Computed values

According to HISS + transition-state theory with a kT/h prefactor, near-interface V_O in a HfO2/SiO2/Si(001) heterostructure (0.3 Å into the Si from interface 1, the upper (001) face of Si against SiO2, total charge 0, reaction: Si-Si + H2 → Si-H + H-Si) (remark: one path at one site in one model; not checked against measurements) has a base-10 logarithm of the zero-point-corrected forward rate in s⁻¹ at 125 °C of -18.7, a base-10 logarithm of the zero-point-corrected forward rate in s⁻¹ at 400 °C of -5.6, a log10 k_−1 (k_−1 in s⁻¹, reverse step, ZPE-corrected) at 125 °C of -8.2 and a log10 k_−1 (k_−1 in s⁻¹, reverse step, ZPE-corrected) at 400 °C of 0.7.

According to HSE06 ΔSCF, an O atom (bonded to 3 Al at 1.77 to 1.80 Å; 4.7 Å from the defect's centre; 3.4 Å into the amorphous Al2O3 from the interface) at an O vacancy (charge 0; 5.2 Å into the amorphous Al2O3 from the interface) in a stack of amorphous ZrO2 on amorphous Al2O3 (remark: atoms' shifts narrowly missed their lab check; one small model of the interface) has a defect-induced shift in the O 1s binding energy of the same atom of -0.11 eV.